BaMg2AgAu (I4mm)
functional: DFT (r2SCAN)
modulus of rigidity (G): 16.7 GPa
Young's modulus E: 44.5 GPa
Poisson coefficient: 0.33
density: 6.30 g/cm3
incompressibility K: 43.6 GPa
Ranganathan–Ostoja-Starzewski anisotropy index: 0.25

HfPtCu4 (F-43m)
functional: DFT (r2SCAN)
formation enthalpy: -0.43 eV atom⁻¹